Crystal  System  Method  Remark  Result
α-quartz SiO2(10-10) with 7.6 vicinal silanols per nm²  etch step (*O)3Si(OH) + HF(g) → (*O)3SiF + H2O(g) (HF replacing OH, with a neighbouring group of the surface as the proton's relay), 1.31 nm² surface cell  transition-state theory on rev-vdW-DF2//r2SCAN+rVV10  r2SCAN+rVV10 missed its lab check on barriers; a higher saddle may lie on the way  log10(r/s⁻¹) for barrier crossing per vacant site from the gas at 1 Torr and 25 °C -17.7; log10(r/s⁻¹) for barrier crossing per vacant site from the gas at 1 Torr and 250 °C -9.2; log10(r/s⁻¹) for barrier crossing per vacant site from the gas at 1 Torr and 600 °C -4.6; base-10 logarithm of the first-order rate constant in s⁻¹ for reaction of the adsorbed reactant at 25 °C -17.5; base-10 logarithm of the first-order rate constant in s⁻¹ for reaction of the adsorbed reactant at 250 °C -4.7; base-10 logarithm of the first-order rate constant in s⁻¹ for reaction of the adsorbed reactant at 600 °C 2.1
otherwise hydrogen-covered silicon (001)-(2×1) surface with SB steps in the nonrebonded configuration  reaction AsH3(g) → AsH2* + H* (dissociative adsorption) at two neighbouring atoms of a step's edge (bare Si and bare Si), 4.73 nm² surface cell  transition-state theory on rev-vdW-DF2//r2SCAN+rVV10  r2SCAN+rVV10 missed its lab check on barriers; a spin crossing wasn't calculated  log10(rate/s⁻¹) per free site from the gas at 1 Torr, 1000 °C 4.4
Si(001)-2x1:H  reaction SiHCl(g) + H* → SiH2Cl* (insertion in a surface bond) at a surface Ge atom next to Si, 2.36 nm² surface cell  transition-state theory on RPBE//r2SCAN+rVV10  not checked against measurements; a lower path may exist  log10(rate/s⁻¹) per free site from the gas at 1 Torr, 400 °C 1.3; log10(rate/s⁻¹) per free site from the gas at 1 Torr, 600 °C 1.5; log10(rate/s⁻¹) per free site from the gas at 1 Torr, 800 °C 1.6; log10(rate/s⁻¹) per free site from the gas at 1 Torr, 1000 °C 1.7